1. the reaction CH3C* → CH3* + C* on Si-terminated tetragonal MoSi2(112): r2SCAN+rVV10//rev-vdW-DF2 (remark: not checked against measurements; the surface itself rearranges) reaction energy for separately adsorbed reactants and products 0.50 eV
2. amorphous Si3N4 with 4.3 NH2 and 4.3 NH per nm², reaction [C5H7O2]* + MoCp2H2 → H* + [C5H7O2]MoH(C5H5)2 (MoCp2H2 = bis(cyclopentadienyl)dihydridomolybdenum) at a full inhibitor layer of acetylacetone (enol) (bound by Hacac + NH2* → C5H7O2* + NH3; 3.4 per nm²), less one molecule per cell,, 1.16 nm² cell: r2SCAN+rVV10 (remark: not checked against measurements; its edge-sharing tetrahedra may be unusually reactive; one patch of a glass that a learned potential made; the slab has a lower form) adsorbed-product state energy with respect to the isolated reactants 0.13 eV
3. the reaction CH3OH* → CH3* + OH* on Pt(111): RPBE//rev-vdW-DF2 (remark: not checked against measurements) reaction energy for separately adsorbed reactants and products 0.41 eV
4. formation of MoO2Cl2* and H* from MoO(OH)Cl2* on the Mo/N-terminated β-Mo2N(001) slab: RPBE//rev-vdW-DF2 (remark: this method puts whole depositions too far uphill) reaction energy for separately adsorbed reactants and products -0.57 eV
5. bare Ir(111), reaction W(CO)5* → W(CO)4* + CO* (further dissociation; following W(CO)6 → W(CO)5* + CO*; the grafted W is bonded to three Ir of the surface), 1.02 nm² cell: RPBE//r2SCAN+rVV10 (remark: not checked against measurements) reaction energy (ΔE_rxn) -0.46 eV, best-site reaction energy to the product, among the sites sampled -0.88 eV
6. amorphous SiO2 with 4.1 OH per nm², reaction Mo(PhEt)2 → Mo(PhEt)* + PhEt (Mo(PhEt)2 = bis(ethylbenzene)molybdenum), 1.45 nm² cell: optB88-vdW//r2SCAN+rVV10 (remark: not checked against measurements; one patch of a glass that a learned potential made; the slab has a lower form) overall reaction energy, separated reactants to separated products 1.31 eV
7. clean Mo(110), reaction HfCl4 → HfCl4* (between the inhibitors) at a full inhibitor layer of (dimethylamino)trimethylsilane (bound by SiMe3(NMe2) → SiC5H14N* + ½ H2; 2.0 per nm²), lateral cell area: 1.54 nm²: optB88-vdW//r2SCAN+rVV10 (remark: not checked against measurements; the inhibitors move aside, over an unknown barrier) adsorbed-product state energy with respect to the isolated reactants -1.50 eV
8. (100)-(2×1) Si0.5Ge0.5 with one F on each dimer atom, etch step (*Si)2(*SiF)GeF + F(g) → (*Si)2GeF2 + *SiF• (F• breaking the Ge-Si dimer bond, from the Ge side), site with one Ge atom initially bonded to one F (1.74 Å) and three Si (2.40, 2.41, 2.46 Å), 1.22 nm² surface cell: HSE06-D3(BJ)//r2SCAN+rVV10 (remark: not checked against measurements; one random arrangement of the alloy) energy of reaction, separated reactants to product -2.98 eV